MgZnSe2 (P-4m2), interstitial Si, an ordered alloy by HSE06 (remark: a lower state may be missing; a charge may not be stable; a further charge may be stable; this method missed its lab check) -> q_min (lowest stable charge state) -2 e
HfSiO4 (I41/amd), Rh on Si's site by DD-RSH-CAM (remark: a further charge may be stable) -> q_min (lowest stable charge state) -5 e
tetragonal TiPbO3 (#99), iridium substituting for titanium (Ir_Ti) by r²SCAN with HSE06 band edges (remark: a charge may not be stable; a lower state may be missing) -> q_min (lowest stable charge state) -3 e
MgZn3Se4 (P-43m), P on Zn's site, an ordered alloy by DD-RSH-CAM (remark: a charge may not be stable) -> q_min (lowest stable charge state) -2 e